Calculated properties

Task: estimate the r²SCAN result for W3P [I-42m].
Answer: average imaginary part of the interband relative permittivity (800–2500 nm) 60

Q: What does r²SCAN give for FeNi5Pd2 [I4/mmm]?
A: The average imaginary part of the interband relative permittivity (800–2500 nm) is 53.

Q: What does r²SCAN give for Ni2Sn3 [P63/mmc]?
A: The average imaginary part of the interband relative permittivity (800–2500 nm) is 28.

Q: What does r²SCAN give for LaAgGaAl2 [Imm2]?
A: The average imaginary part of the interband relative permittivity (800–2500 nm) is 27.

Task: estimate the r²SCAN result for Y6BiP2S3 [C2/m].
Answer: average imaginary part of the interband relative permittivity (800–2500 nm) 13

Q: What does r²SCAN give for ScCo2B2 [I4/mmm]?
A: The average imaginary part of the interband relative permittivity (800–2500 nm) is 23.

Q: What does r²SCAN give for MoMnGe [I4/mmm]?
A: The average imaginary part of the interband relative permittivity (800–2500 nm) is 41.

Q: What does r²SCAN give for Ca3Ga2Ge4 [C2/m]?
A: The average imaginary part of the interband relative permittivity (800–2500 nm) is 14.

Task: estimate the r²SCAN result for Ca2PdSi2 [C2/m].
Answer: average imaginary part of the interband relative permittivity (800–2500 nm) 17

Q: What does r²SCAN give for Hf3ZnN [C2/m]?
A: The average imaginary part of the interband relative permittivity (800–2500 nm) is 31.

Task: estimate the r²SCAN result for Sc2Al3Ge [R-3m].
Answer: average imaginary part of the interband relative permittivity (800–2500 nm) 37

Task: estimate the r²SCAN result for Zr5ZnSi3 [P63/mcm].
Answer: average imaginary part of the interband relative permittivity (800–2500 nm) 27

Task: estimate the r²SCAN result for HfCuIn [Cmcm].
Answer: average imaginary part of the interband relative permittivity (800–2500 nm) 25

Q: What does r²SCAN give for Sc4Cu2AgGa [R-3m]?
A: The average imaginary part of the interband relative permittivity (800–2500 nm) is 13.

Q: What does r²SCAN give for Zr5CuBi3 [P63/mcm]?
A: The average imaginary part of the interband relative permittivity (800–2500 nm) is 33.

Q: What does r²SCAN give for ScCuB4 [Pbam]?
A: The average imaginary part of the interband relative permittivity (800–2500 nm) is 21.